First-principles data

4H-SiC in P63mc, complex of B substituting for C and a C self-interstitial, most stable geometry for each charge state by HSE06 (remark: not checked against measurements) => formation energy change ΔE_form at the VBM for defect charge -1 and a -1.5% hydrostatic change in cell volume 335 meV, formation energy change ΔE_form at the VBM for defect charge -1 and a +1.5% hydrostatic change in cell volume -329 meV, strain-induced shift in formation energy under -2% in-plane biaxial strain on (001), q = -1, E_F = E_VBM 748 meV, strain-induced shift in formation energy under +2% in-plane biaxial strain on (001), q = -1, E_F = E_VBM -956 meV, ΔE_form (-1% strain, uniaxial stress ∥ [100], q = -1, E_F at VBM, most stable orientation) 25 meV, ΔE_form (+1% strain, uniaxial stress ∥ [100], q = -1, E_F at VBM, most stable orientation) -250 meV